DFT results

Sb1 Sc5 Te4 (space group I4/m, No. 87) / HISS / computed band gap: 0.00 eV
Ba1 Sr1, (001) thin film, approx. thickness 10 Å, La instead of the outermost Sr / DFT-HSE06 / computed band gap: 0.00 eV
Al3 Co1 Sn2 Zr3 (space group P-62m, No. 189) / HSEsol / computed band gap: 0.00 eV
Au1 Zn1 Zr2 (space group P4/mmm, No. 123), (110)-oriented surface, 6.6 Å thick film / DFT-HSE06 / computed band gap: 0.00 eV
Ag2 Cd2 Cu2 Ge1 Se8 Sn1 (space group C2, No. 5) / DFT-HSE06 / computed band gap: 0.68 eV
Pd2 Si2 Y1, (100) thin film, with a thickness of about 8 Å / DFT-HSE06 / computed band gap: 0.00 eV
Ni1 Sn1, (11-20) thin film, with a thickness of about 14 Å / DFT-HSE06 / computed band gap: 0.00 eV
Ta5Sb4 (space group I4/m) / HISS / computed band gap: 0.00 eV